Calculated properties

Q: What does r2SCAN+rVV10 give for a vacuum-separated Hf0.5Zr0.5O2 (010) slab containing 4 cation planes and constructed from the non-centrosymmetric orthorhombic structure (space group Pca2_1) (P ∥ c, alt. Hf/Zr planes, O swapped for 2 F on both sides, 2× per side per 27 Å²) (remark: not checked against measurements; it may have no barrier to the lower form; only metastable)?
A: The magnitude of the out-of-plane cation off-centering relative to the anions at the slab center is 0.024 angstrom.